crystal	system	method	remark	result
clean W(110) surface	tetrakis(dimethylamido)hafnium adsorbed on a full inhibitor layer of FC6H4NH2 (bound by FC6H4NH2 → C6H5NF* + ½ H2; 2.7 per nm²), less one molecule per cell,, surface cell area 1.48 nm²	transition-state theory on r²SCAN+rVV10	not checked against measurements; with estimated vibrations	Arrhenius activation energy of molecular desorption (250 °C) 1.25 eV; log10 of the prefactor of molecular desorption in s⁻¹ (250 °C) 23.7; log10 of the rate constant of molecular desorption in s⁻¹ (150 °C) 8.8; log10 of the rate constant of molecular desorption in s⁻¹ (250 °C) 11.6
TiN(111), with a full layer of O in the places of the next N, and H on one O in three	reaction Ru(C6H6)(chd) → C12H13Ru* + H* (by C-H scission; Ru(C6H6)(chd) = (benzene)(1,3-cyclohexadiene)ruthenium), 0.93 nm² cell, gas at 10 Pa	transition-state theory on optB88-vdW//r²SCAN+rVV10	r2SCAN+rVV10 missed its lab check on sticking probabilities; a higher saddle may lie on the way; a structure isn't fully relaxed; other bonds change too; the product can fall back, so it assumes a further step that takes 1 s; with estimated vibrations	log10 of the net rate per site in s⁻¹, ignoring competing reactions (150 °C) -26.7; log10 of the net rate per site in s⁻¹, ignoring competing reactions (250 °C) -24.4; log10 of the net rate per site in s⁻¹, ignoring competing reactions (350 °C) -22.8; log10 of the net rate per site in s⁻¹, ignoring competing reactions (450 °C) -21.7
amorphous Si3N4 surface with 4.3 NH2 nm⁻² and 4.3 NH nm⁻²	reaction [C8H17O3P]H* + Hf(NMe2)4 → [C8H17O3P]Hf(NMe2)3* + HNMe2 (Hf(NMe2)4 = tetrakis(dimethylamido)hafnium) at a full inhibitor layer of octylphosphonic acid (bound by OctPO3H2 + NH2* → PC8H18O3* + NH3; 4.3 per nm²), less one molecule per cell,, lateral cell area 1.16 nm², under 10 Pa of gas	transition-state theory on ωB97M-V//r²SCAN+rVV10	not checked against measurements; its edge-sharing tetrahedra may be unusually reactive; one patch of a glass that a learned potential made; the reference layer relaxed to a lower form; the slab has a lower form; with estimated vibrations	Arrhenius activation energy of desorption of the gaseous product (250 °C) 0.68 eV; log10 of the rate constant of desorption of the gaseous product in s⁻¹ (250 °C) 11.6
amorphous Al2O3 film surface with an areal OH density of 7.2/nm²	reaction O-H* + MoCl5 → O-MoCl4* + HCl at a full inhibitor layer of benzoic acid (bound by PhCOOH + OH* → C7H5O2* + H2O; 4.5 per nm²), less one molecule per cell,, lateral cell area 1.11 nm², under 10 Pa of gas	transition-state theory on r²SCAN+rVV10	not checked against measurements; an unconfirmed saddle; one patch of a glass that a learned potential made; other bonds change too; the slab has a lower form; with estimated vibrations	Arrhenius activation energy of the reaction from the adsorbed state (400 °C) 0.63 eV; log10 of the prefactor of the reaction from the adsorbed state in s⁻¹ (400 °C) 11.3; log10 of the rate constant of the reaction from the adsorbed state in s⁻¹ (400 °C) 6.6; log10 of the reverse rate constant in s⁻¹ (400 °C) 6.7; log10 of the reaction probability per collision (400 °C) -5.3
OCH3-terminated α-cristobalite SiO2(101) (4.9 OCH3/nm²)	MoOCl4 adsorbed, surface cell area 1.63 nm²	optB88-vdW//r²SCAN+rVV10	not checked against measurements	molecular adsorption energy (negative if bound) -0.78 eV
clean Mo(110) surface	reaction Ru(tmm)(CO)3 → Ru(tmm)(CO)2* + CO* (Ru(tmm)(CO)3 = tricarbonyl(trimethylenemethane)ruthenium) at a full inhibitor layer of acetylacetone (enol) (bound by Hacac → C5H7O2* + ½ H2; 3.3 per nm²), less one molecule per cell,, lateral cell area 1.54 nm², under 10 Pa of gas	transition-state theory on rev-vdW-DF2//r²SCAN+rVV10	not checked against measurements; from a constrained structure, not a true saddle; the product can fall back, so it assumes a further step that takes 1 s; the top may be a constrained point on the way into the layer; the top may be too high; with estimated vibrations	log10 of the net rate per site in s⁻¹, ignoring competing reactions (150 °C) -5.3; log10 of the net rate per site in s⁻¹, ignoring competing reactions (250 °C) -5.2; log10 of the net rate per site in s⁻¹, ignoring competing reactions (350 °C) -6.6
bare amorphous HfO2	reaction Ru(EtCp)2 → Ru(EtCp)* + EtCp* (Ru(EtCp)2 = bis(ethylcyclopentadienyl)ruthenium), 1.19 nm² cell, gas at 10 Pa	transition-state theory on HSE06-D3(BJ)//r²SCAN+rVV10	r2SCAN+rVV10 missed its lab check on sticking probabilities; a lower path may exist; crowded by its periodic images; one patch of a glass that a learned potential made; the product can fall back, so it assumes a further step that takes 1 s	log10 of the net rate per site in s⁻¹, ignoring competing reactions (150 °C) -16.4; log10 of the net rate per site in s⁻¹, ignoring competing reactions (250 °C) -10.8; log10 of the net rate per site in s⁻¹, ignoring competing reactions (350 °C) -7.7; log10 of the net rate per site in s⁻¹, ignoring competing reactions (450 °C) -7.0
amorphous MoO3 surface bearing 4.1 OH groups per square nanometer, a model of the native oxide on Mo metal	reaction [C4H9S]* + Ru(tmm)(CO)3 → [C4H9S]Ru(tmm)(CO)2* + CO (Ru(tmm)(CO)3 = tricarbonyl(trimethylenemethane)ruthenium) at a full inhibitor layer of butanethiol (bound by BuSH + OH* → C4H9S* + H2O; 4.1 per nm²), lateral cell area 1.46 nm², under 10 Pa of gas	transition-state theory on HSE06-D3(BJ)//r²SCAN+rVV10	not checked against measurements; from a constrained structure, not a true saddle; its electronic state is in doubt; one patch of a glass that a learned potential made; with estimated vibrations	Arrhenius activation energy of the reaction from the adsorbed state (250 °C) 2.69 eV; log10 of the rate constant of the reaction from the adsorbed state in s⁻¹ (250 °C) -11.9; log10 of the reverse rate constant in s⁻¹ (250 °C) 4.2; log10 of the reaction probability per collision (250 °C) -23.3
clean Cu(111) surface	reaction [C5H4N]* + HfCp2Me2 → Me* + [C5H4N]Hf(C5H5)2Me* (HfCp2Me2 = bis(cyclopentadienyl)dimethylhafnium) at a full inhibitor layer of pyridine (bound by pyridine → C5H4N* + ½ H2; 4.7 per nm²), less one molecule per cell,, surface cell area 1.48 nm²	r²SCAN+rVV10	not checked against measurements	reaction energy (from the separated reactants to the adsorbed products) 1.04 eV
clean Ru(0001) surface	reaction Cu(hfac)2 → Cu(hfac)* + hfac* (Cu(hfac)2 = bis(hexafluoroacetylacetonato)copper) at a full inhibitor layer of (dimethylamino)trimethylsilane (bound by SiMe3(NMe2) → SiC5H14N* + ½ H2; 1.9 per nm²), less one molecule per cell,, lateral cell area 1.57 nm², under 10 Pa of gas	transition-state theory on rev-vdW-DF2//r²SCAN+rVV10	not checked against measurements; from a constrained structure, not a true saddle; with estimated vibrations	log10 of the net rate per site in s⁻¹, ignoring competing reactions (150 °C) 4.1; log10 of the net rate per site in s⁻¹, ignoring competing reactions (250 °C) 4.0; log10 of the net rate per site in s⁻¹, ignoring competing reactions (350 °C) 4.0
hydroxylated (0001) surface of hexagonal La2O3 with 10.0 OH groups per nm²	MoO2Cl2 adsorbed, surface cell area 1.20 nm²	transition-state theory on HSE06-D3(BJ)//r²SCAN+rVV10	not checked against measurements; includes a surface proton's move; the slab has a lower form; the surface has many forms, and lower ones may exist	Arrhenius activation energy of molecular desorption (250 °C) 3.20 eV; log10 of the rate constant of molecular desorption in s⁻¹ (150 °C) -19.2; log10 of the rate constant of molecular desorption in s⁻¹ (250 °C) -11.9; log10 of the rate constant of molecular desorption in s⁻¹ (350 °C) -7.0; log10 of the rate constant of molecular desorption in s⁻¹ (450 °C) -3.4
silicon (100)-(2×1) surface in which every dimer carries one OH group and one hydrogen atom (OH always on the same side of the row)	reaction O-H* + RuCp2 → O-Ru(C5H5)* + CpH (RuCp2 = bis(cyclopentadienyl)ruthenium), surface cell area 1.18 nm²	r²SCAN+rVV10	this method missed its lab check on barriers	activation barrier (from the adsorbed state) 2.21 eV; transition-state energy (relative to the separated reactants) 1.34 eV